DFT results

formula, space group, case, method, remark, result, experiment
PbMgSSe, "Pmm2, orthorhombic", -, PET-OMat-S (machine-learned potential), -, mean atomic volume 26.7 Å3/atom, -
HfVO4, "I-4m2, tetragonal", no spin, LAK, doubtful: it includes the strain energy of another functional's geometry, ΔE with respect to the FM-initialized state 323.1 meV per V atom, -
ordered Sn0.1Si0.4Ge0.5, "I-4, tetragonal", +1% uniaxial strain along [100], GFN1-xTB (tight binding), -, mean atomic volume 23.9 Å3/atom, -
Ba2SmCu3O7, "Pmmm, orthorhombic", "+2.4% biaxial strain in the (001) plane, other dimensions held", DFT-PBEsol, -, average DOS within approximately ±0.4 eV of the Fermi level 0.725 states/eV per atom; electron spin polarization in an energy window around E_F 52.44 %; average in-plane stress (σ_xx + σ_yy)/2 (tensile > 0) 7.633 GPa, -
Li2Nb2O3Te3, R3, -, DFT-PBEsol, -, mean atomic volume 18.2 Å3/atom, -
Li2ZrSeO6, "R3, rhombohedral", -, DFT (LDA), doubtful: it includes the strain energy of another functional's geometry, formation energy -2.21 eV atom⁻¹, -
PdAu2Bi, "P3m1, trigonal", at 8 GPa, DFT-PBE, -, mean atomic volume 19.4 Å3/atom, -
La2YLuO6, P3m1, "-2.25% biaxial strain in the (0001) plane, other dimensions held", DFT-PBEsol, doubtful, conduction-band effective mass 1.15 m₀, -
CsRbO, F-43m, -1.5% biaxial strain in the (001) plane, DFT-r2SCAN, -, computed lowest direct band-gap energy E_dir 2.428 eV, -
ScInN2, R-3m, -, WC, -, lowest zone-center optical phonon frequency (negative if imaginary) 137.5 1/cm, -
InGaSe2, P63mc, -1% biaxial strain in the (0001) plane, rev-vdW-DF2, -, mean atomic volume 27.0 Å3/atom, -
W2Nb3, "Fmmm, orthorhombic", -, DFT-PBEsol, -, mean atomic volume 16.6 Å3/atom, -
FeSe, "P4/nmm, tetragonal", +3% uniaxial strain along [110], DFT (LDA), doubtful, "average DOS within approximately ±0.2 eV of the Fermi level 0.676 states/eV per atom; average v_F 2.651 10⁵ m/s; E_strained − E_unstrained 7.143 meV per atom; uniaxial stress (+ tensile, − compressive) 4.582 GPa", -
TaVMoC2, "R3m, rhombohedral", +4.5% uniaxial strain along [1-100], DFT-r2SCAN, -, "average DOS within approximately ±0.2 eV of the Fermi level 0.622 states/eV per atom; E_strained − E_unstrained 23.86 meV per atom; uniaxial stress (+ tensile, − compressive) 14.84 GPa", -
HfSSe, "P3m1, trigonal", -, DFT (LDA), -, formation energy -1.52 eV atom⁻¹, -
Rh5PtB6, "R32, rhombohedral", -, DFT (LDA), -, average DOS within approximately ±0.4 eV of the Fermi level 0.239 states/eV per atom, -
InAlO3, "R3m, rhombohedral", -, RPBE, doubtful, average DOS within approximately ±0.2 eV of the Fermi level 0.128 states/eV per atom, -
Sr3MgFe2O6, "P4/mmm, tetragonal", -, DFT-HSE06, -, largest local magnetic moment (spin contribution) 3.419 Bohr magnetons, -
Mg2ZnO3, "P-3m1, trigonal", +0.75% biaxial strain in the (0001) plane, rigid-ion Morse (force field), -, E_strained − E_unstrained 1.161 meV per atom; average in-plane stress (σ_xx + σ_yy)/2 (tensile > 0) 2.617 GPa, -
ordered VS1.5Se0.5, -, 2D sheet, DFT-PBEsol, -, average DOS within approximately ±0.2 eV of the Fermi level 0.660 states/eV per atom; electron spin polarization in an energy window around E_F -5.80 %; largest local magnetic moment (spin contribution) 0.352 Bohr magnetons, -
ordered GaP0.5As0.5, "Cm, monoclinic", -, PET-OMat-S (machine-learned potential), -, formation energy -0.37 eV atom⁻¹, -
ordered MgS0.8Te0.2, "I4/m, tetragonal", -, SevenNet-l3i5 (machine-learned potential), -, mean atomic volume 19.5 Å3/atom, -
SrSnHf2O6, "P4/mmm, tetragonal", -, DFT-PBE, -, ρ 7.724 g/cm³; average nearest-neighbor distance ⟨d_NN⟩ 2.238 Å; lattice constant a 4.138 Å; unit-cell parameter c 8.280 Å; average nearest-neighbor distance at the 6-coordinate Hf site 2.069 Å, -
VTaC2, "R-3m, rhombohedral", +0.75% uniaxial strain along [0001], PET-OMat-S (machine-learned potential), -, mean atomic volume 10.2 Å3/atom, -
Cd2SeSO8, "Amm2, orthorhombic", +0.8% biaxial strain in the (001) plane, DFT-PBE, -, lattice constant a 7.415 Å; b-axis length 5.605 Å; unit-cell parameter c 8.466 Å; ρ 4.379 g/cm³; average nearest-neighbor distance ⟨d_NN⟩ 1.696 Å; shortest bond length from Se to its first coordination sphere 1.659 Å, -
TiSiC2, "P3m1, trigonal", P3m1 order with 12% unlike pairs, PET-OMAD-S (machine-learned potential), -, ΔE vs. P63mc order -53.95 meV per atom, -
Ga3SbN4, "P3m1, trigonal", -, r2SCAN+SOC, -, formation energy -0.16 eV atom⁻¹, -
GeSi2C3, "P63mc, hexagonal", -0.8% biaxial strain in the (11-20) plane, DFT-PBE, -, mean atomic volume 10.9 Å3/atom, -
ordered K0.5Na0.5Cl, "P-3m1, trigonal", +0.75% biaxial strain in the (0001) plane, TASK, -, conduction-band effective mass 0.49 m₀, -
rutile TiO2, -, -1% biaxial strain in the (001) plane, DFT-r2SCAN, -, hole effective mass (harmonic mean over directions) 2.074 m₀; E_strained − E_unstrained 2.823 meV per atom; average in-plane stress (σ_xx + σ_yy)/2 (tensile > 0) -3.972 GPa, "unstrained TiO2 (anatase, I41/amd): hole mass = 0.8 m_e (298 K)"
TaSi4CGe4, R3m, -, DFT-PBEsol, -, computed E_g 0.00 eV, -
MgY2Te4, P-6m2, +1% biaxial strain in the (0001) plane, DFT-PBE, -, strain perpendicular to the (0001) plane -0.549 %, -